First-principles data

| crystal | case | functional | remark | relative weight of the specified vibration in the band [%] |
|---|---|---|---|---|
| (101) surface of α-cristobalite SiO2 with 4.9 Q³ silanols/nm² | band of the bend of OH bonded to Ru and Si (mixed with the rock of CH3 bonded to C; one mode per cell) at the reacting site after the step O-H* + Ru(EtCp)(dmpd) → O-Ru(dmpd)* + EtCpH (dmpd = 2,4-dimethylpentadienyl), 1.6 nm² cell | r2SCAN+rVV10 | the product may have lower forms | 49 |